Simulation summary

According to r2SCAN ΔSCF on r2SCAN+rVV10 geometries, a surface Cl atom (bonded to Si, and to Al of the adsorbate; 0.2 Å below the adsorbate-free surface's top heavy atom) beside reacted AlHMe2 (split into CH4AlCl (with Cl from the slab, on Cl) and CH3 (on Si)) on Cl/Si(100)-(2×1) (1 ML, one Cl per dimer atom) (surface concentration Γ = 0.85 nm⁻²) (remark: its lab check passed, but had no case like this; other products may be lower) has a Cl 2p3/2 binding energy (referenced to the vacuum level of the adsorbate-free surface, calibrated to one measured line) of 205.16 eV.